Computed values

## InAl4As4Sb [R3m], -1% biaxial strain in the (0001) plane
r²SCAN results
V/N: 24.8 Å³/atom

## marcasite rhodium dinitride
HSE12 results
calculated band-gap energy: 0.00 eV

## hexagonal Ta2Nb2VN5 [P-6m2, hexagonal]
LAK results
remark: doubtful: it includes the strain energy of another functional's geometry
ΔEf: -1.23 eV atom⁻¹

## hexagonal LuNi5 [P6/mmm, hexagonal]
SCAN results
remark: doubtful: it includes the strain energy of another functional's geometry
ΔEf: -0.31 eV atom⁻¹

## orthorhombic Mg5Ag6Pb [Immm, orthorhombic]
r2SCAN+SOC results
ΔEf: -0.14 eV atom⁻¹

## orthorhombic PtPdGe2 [Pmn21, orthorhombic], -0.75% isotropic strain within the (001) plane
PBEsol results
mean density of states in a window of roughly ±0.2 eV centred on EF: 0.263 states/eV per atom
total energy per atom referenced to zero strain: 1.269 meV per atom
mean in-plane stress σ∥ (positive = tensile): -1.637 GPa

## monoclinic MnAu6Ag2 [C2/m, monoclinic], -2.4% isotropic strain within the (100) plane
HSE06 results
remark: doubtful
spin polarization around the Fermi energy: 4.99 %

## orthorhombic Au2CuAgIn4Te8 [Amm2, orthorhombic], +3% isotropic strain within the (001) plane
r²SCAN results
V/N: 33.3 Å³/atom

## Mg2Ge2P3As [Pm], -1% uniaxial strain along [001]
r²SCAN results
total energy per atom referenced to zero strain: 0.564 meV per atom
σ (uniaxial, tension positive): -0.779 GPa

## monoclinic C16H8F2N2Te2 [P21/c, monoclinic]
r2SCAN+D3(BJ) results
V/N: 12.3 Å³/atom

## chloranil (C6Cl4O2), -0.75% isotropic strain within the (001) plane
rVV10 results
remark: doubtful
conduction-band effective mass: 3.41 mₑ

## Ni5SnS2 [I4/mmm]
LDA results
remark: doubtful: it includes the strain energy of another functional's geometry
ΔEf: -0.35 eV atom⁻¹